Simulation summary

With MACE-MPA-0 (machine-learned potential), we obtain for ordered AlAs0.5Sb0.5 [Cm] a shear modulus (VRH average) of 28.43 GPa and a VRH Young's modulus of 73.91 GPa.
With EAM (force field), we obtain for intermetallic Pd2PtAu2Ag [Amm2] a shear modulus (VRH average) of 40.52 GPa, a VRH Young's modulus of 112.6 GPa, a frequency of the highest optical mode at Γ in the computed cell of 171.7 cm^-1 and a ΔH_mix relative to Pt3Au2Ag (Amm2) and Pd3Au2Ag (Amm2) of 18.32 meV per atom.